Computed values

Task: estimate the optB86b-vdW on r²SCAN geometries result for a Na-for-Al substitution (NaAl) in cubic NiAl (nickel monoaluminide) (Pm3̄m) (remark: not checked against measurements).
Answer: defect formation energy of dissolved Na, chemical potentials fixed by bulk Na and bulk Al 2.81 eV

Q: What does B3LYP-D4/C-PCM with no outer waters give for [Ru(C₄H₅NO₄)(H₂O)₃]⁺(aq) (octahedral, doublet, ligand bound by 1 amine N and 2 carboxyl O; ligand, in any protonation state: iminodiacetate)?
A: The bond distance d(O–H) for the H with the most positive atomic charge is 0.973 Å, the ZPE is 470.8 kJ mol⁻¹ and the coordination number of Ru is 6.

Task: estimate the PBEsol with a finer k-mesh on r²SCAN+rVV10 geometries result for the short-circuited W(110)/Pca2_1-Hf₀.₅Zr₀.₅O₂(001)/W(110) heterostructure (8 cation planes thick, ordered alloy, bcc W strained to fit the film, abrupt single-domain model, polarization counted from cubic fluorite, with 1 O removed for each outermost cation at its top interface, polarized away from the top interface) (remark: not checked against measurements; includes any change in the interface's reconstruction).
Answer: uncorrected reaction energy for oxygen loss from the stoichiometric interface, referred to O₂ at 0 K 4.25 eV per O removed

Q: What does r²SCAN+rVV10 give for a surface Ir atom (bonded to 9 Ir, and to Cl and Mo of the adsorbate; 0.1 Å above the adsorbate-free surface's top heavy atom) beside reacted MoOCl4 (split into Cl3MoO (on Ir) and Cl (on Ir)) on bare Ir(111) (coverage 0.98 per nm²) (remark: other products may be lower)?
A: The Ir-Ir bond length (min) is 2.68 Å, the max. Ir-Ir bond distance is 2.79 Å, the iridium–chlorine bond distance to the adsorbate is 2.42 Å and the iridium–molybdenum bond distance to the adsorbate is 3.03 Å.

Q: What does harmonic transition-state theory on RPBE//rev-vdW-DF2 give for surface decomposition of CH₃NH₂* to CH₂NH₂* + H* on the Al termination of Al₃Ti(110) (remark: a lower minimum than the products' lies just after the saddle)?
A: The log10 k_b (s⁻¹ per site, unit coverages) at 300 °C is 2.8.

Q: What does HSE06 on r²SCAN geometries give for an In atom (bonded to 5 O; 2.77 Å from the defect) at interstitial H (charge +1; as a hydroxyl; nearest metals Ga at 2.4 Å, Ga at 2.6 Å, In at 2.7 Å, In at 2.8 Å and In at 2.8 Å) in InGaZnO₄ in the amorphous state (remark: such values missed their lab check, which had only other elements; a learned potential made the glass)?
A: The C_Q(¹¹⁵In) is 146 MHz.

Q: What does RPBE//r²SCAN+rVV10 give for the reaction Al* + 3 F* + 3 Hacac(g) → Al vacancy + Al(acac)3(g) + 3 HF(g) at a top Al atom (originally bonded to 5 F) on α-AlF₃(011̄2) at its fivefold-coordinated site (1.92 nm² cell) (remark: r2SCAN+rVV10 missed its lab check on which materials etch)?
A: The total reaction energy per atom removed is 3.03 eV.

Q: What does CCSD(T)//ωB97X-D3(BJ) give for the gas-phase dissociation SH(NEt2) → SH + NEt2 (remark: not checked against measurements)?
A: The bond dissociation energy D_0 is 2.50 eV.

Q: What does transition-state theory on optB88-vdW//r²SCAN+rVV10 give for the reaction HfCp(NMe2)3 → C11H22HfN3* + H* (by C-H scission; HfCp(NMe2)3 = (cyclopentadienyl)tris(dimethylamido)hafnium) at a full inhibitor layer of methanethiol (bound by MeSH → CH3S* + ½ H2; 6.1 per nm²) on clean Cu(111) (1.48 nm² cell, gas at 10 Pa) (remark: not checked against measurements; other bonds change too; the inhibitors move aside, over an unknown barrier; with estimated vibrations)?
A: The log10 of the backward rate constant (s⁻¹) at 250 °C is 4.3.

Q: What does r²SCAN+rVV10 give for pseudomorphic Os on W(110) (3 monolayers)?
A: The work function (WF) is 5.18 eV, the shortest distance between the first layer and substrate W atoms is 2.67 Å, the Bader atomic charge averaged over the first layer is -0.33 e, the layer-resolved Hirshfeld spin moment per atom of the top layer, absolute value is 0.00 μB and the d-band center of the topmost atomic layer (E_F = 0) is -1.71 eV.

Task: estimate the scalar-relativistic r²SCAN result for a pair of neutral K and Lu atoms in vacuum (lowest electronic state found, head-on collision, by centre-of-mass energy) (remark: not checked against measurements).
Answer: turning-point distance for a collision energy of 1 eV 2.437 Å, turning-point distance for a collision energy of 3 eV 2.107 Å, turning-point distance for a collision energy of 10 eV 1.730 Å, turning-point distance for a collision energy of 30 eV 1.403 Å, turning-point distance for a collision energy of 100 eV 1.081 Å and turning-point distance for a collision energy of 300 eV 0.831 Å

Q: What does ωB97M-V//ωB97X-D3(BJ) give for the gas-phase ion-pair formation e⁻ + Ru(chd)(CO) → Ru(chd)⁻ + CO⁺ + e⁻ (chd: 1,3-cyclohexadiene) (remark: not checked against measurements)?
A: The 0 K thermochemical threshold energy is 16.05 eV.

Q: What does B3LYP-D4/C-PCM give for the first transition state in the aqueous cleavage of the Si-N bond of Si(OSiH3)2(OH)-NHSiH3 (a cluster model of silicon oxynitride) by HF with H3O⁺ (3 further explicit waters, etchant at 1 mol/L, its parts already together, associative path; at this point: Si-F forms and H transfer)?
A: The Si–N distance to the leaving group is 1.860 Å, the unsigned wavenumber of the imaginary mode is 171 cm^-1, the bond-forming Si–F distance is 2.433 Å and the entering group–reaction centre–leaving group angle is 174 °.

Q: What does r²SCAN+rVV10 give for O on Se's site beside a vacancy of Se across the layer in free-standing monolayer 2H-MoSe2 (remark: not checked against measurements)?
A: The uncharged-defect formation energy (μ from O₂ gas and solid Se) is 1.08 eV.

Q: What does r²SCAN+rVV10 + spin-orbit coupling give for I substitutional at the Se site of freestanding single-layer InSe (remark: depends on the cell's size; such values missed their lab check)?
A: The acceptor ionization energy (0/1-) is 1.67 eV, the (0/1-) level's depth below the conduction band minimum is 0.37 eV and the CTL (0/-1) w.r.t. vacuum is -4.57 eV.

Q: What does harmonic transition-state theory on optB88-vdW//rev-vdW-DF2 give for CHOH* dissociation to COH* + H* on Si-terminated IrSi(011) (cell axes ordered b < a < c) (remark: the same calculation in rev-vdW-DF2 missed its lab check on barriers)?
A: The log₁₀ of the forward rate constant k_f (s⁻¹) at 200 °C is 1.5, the log₁₀ of the forward rate constant k_f (s⁻¹) at 300 °C is 3.6, the log₁₀ of the forward rate constant k_f (s⁻¹) at 400 °C is 5.0 and the log10 k_b (s⁻¹ per site, unit coverages) at 300 °C is 4.8.

Task: estimate the RPBE result for bcc W symmetric tilt Σ9 (114)/[11̄0] GB with P solute (one solute atom per 0.85 nm²) (remark: only its sign in r2SCAN was checked against measurements).
Answer: Rice-Wang change in cleavage work per impurity atom (negative when embrittling), impurity at its minimum-energy site on either cleaved surface -1.38 eV

Q: What does r2SCAN meta-GGA give for a Zn atom (bonded to 4 O; 3.32 Å from the defect) at an O vacancy holding one H (charge -1; as H on metal; the missing O was bonded to 1 Ga and 3 Zn; nearest metals Zn at 1.4 Å, Zn at 1.9 Å, Zn at 2.0 Å, Ga at 2.3 Å and Zn at 3.3 Å) in amorphous Ga-Zn oxide (Ga:Zn = 1:5) (remark: not checked against measurements; a learned potential made the glass; it may ionize in a larger cell; metals trap two of the electrons, and in HSE06 such forms are almost never as stable as charge +1; without the cell's charged background, about 0.2 eV higher per unit of positive charge; with the core hole its sign may differ)?
A: The initial-state chemical shift of the Zn 1s binding energy from its mean in the defect-free film is -0.11 eV and the initial-state Zn 1s core-level binding energy shift relative to the same atom in the defect-free structure is -0.11 eV.

Task: estimate the r²SCAN+rVV10 result for the band of the Ge-O stretch of OH bonded to Ge (one mode per cell) at the reacting site before the step O-H* + MoO2Cl2 → O-MoO2Cl* + HCl on OH/H-terminated Ge(100)-(2×1) (one of each per dimer, all OH on the same side of the dimer row) (1.3 nm² cell).
Answer: avg. bond length (stretching bonds) 1.804 Å and longitudinal Cartesian force constant between the bonded atoms 18.9 eV/Å²

Task: estimate the r2SCAN meta-GGA result for Mg2Cu (Fddd) (r2SCAN structure, axes a < b < c).
Answer: areal ballistic conductance for transport normal to the (111) plane 0.562 ×10¹⁵ S/m²

Q: What does RPA@PBEsol//r²SCAN+rVV10 give for HCl on an initially clean (110) surface of In₀.₅Ga₀.₅As (coverage 0.69 per nm², intact) (remark: not checked against measurements; the alloy is an ordered stand-in; at best metastable, as a reacted form is lower in r2SCAN+rVV10)?
A: The E_ads (negative for stable adsorption) is -0.30 eV.

Task: estimate the harmonic transition-state theory on r²SCAN+rVV10//rev-vdW-DF2 result for MoO(CH₂CHCHCH₂)* dissociation into MoO* and CH₂CHCHCH₂* on Mo(110) (remark: the same calculation in rev-vdW-DF2 missed its lab check on barriers; close to its periodic image, so may depend on the cell's size).
Answer: log₁₀ of the forward rate constant k_f (s⁻¹) at 200 °C 2.3, log₁₀ of the forward rate constant k_f (s⁻¹) at 300 °C 4.3 and log₁₀ of the forward rate constant k_f (s⁻¹) at 400 °C 5.7

Q: What does LAK on r²SCAN geometries give for an O atom (neighbours Zn at 1.83 Å (which has 3 O), In at 2.09 Å (5 O), In at 2.11 Å (6 O); 2.98 Å from the defect) at an O vacancy (charge +2; the missing O was bonded to 2 In and 2 Zn; nearest metals Zn at 1.9 Å, In at 2.2 Å, In at 2.3 Å, Zn at 2.5 Å and In at 3.6 Å) in a-InGaZnO (In:Ga:Zn = 3:1:2) (remark: such values missed their lab check; a learned potential made the glass)?
A: The C_Q (e²qQ/h) of ¹⁷O is 3.89 MHz and the η_Q is 0.27.

Q: What does RPBE//rev-vdW-DF2 give for HF adsorbed on Si-terminated tetragonal MoSi2(112) precovered with 14.5 F per nm² (1.24 nm² cell) (remark: the same calculation in rev-vdW-DF2 missed its lab check on clean surfaces; the surface itself rearranges; an adsorbed state may be short-lived; the layer has a lower arrangement that the search missed; may include a further rebuilding of the surface)?
A: The adsorption energy (negative values indicate binding) is 0.08 eV and the ΔE_ads relative to the clean surface (positive = weaker adsorption) is 0.17 eV.